ωB97M-V//ωB97X-D3(BJ) gives the gas-phase dissociation Mo(O)Me⁺ → MoO⁺ + CH3 (remark: not checked against measurements; a ground state's spin is unsure) a dissociation energy D_0 of 2.90 eV. ωB97M-V//ωB97X-D3(BJ) predicts that the dissociation of gaseous WF(NH<sub>2</sub>)⁻ into WF and NH<sub>2</sub>⁻ (remark: not checked against measurements) has a dissociation energy D_0 of 4.76 eV.